DFT results

Calculations on a neutral Mg vacancy in RbMgBO3 (P63/mmc) (36-atom cell, from the pure elements) with MACE-MPA-0 (machine-learned potential) yield a formation energy of 4.3 eV.